Computed values

Q: What does r2SCAN, with independent particles give for tetragonal ScSn2 (space group I41/amd)?
A: The Im(ñ) of the film at 365 nm is 3.16 and the film n at 365 nm is 2.34.

Q: What does HSE06, on the structure from r2SCAN give for orthorhombic KSc2F7 (space group Cmmm)?
A: The electronic contribution to the relative permittivity at the HSE06 level is 2.18.

Task: estimate the r2SCAN+rVV10 result for monoclinic Sn2SiSe6 (space group C2/c).
Answer: maximum directional lattice thermal conductivity at 300 K from the Boltzmann transport equation with r2SCAN 0.65 W m-1 K-1

Task: estimate the r2SCAN+rVV10 result for Y4O4S3 (space group Amm2).
Answer: theoretical minimum direct band gap 2.40 eV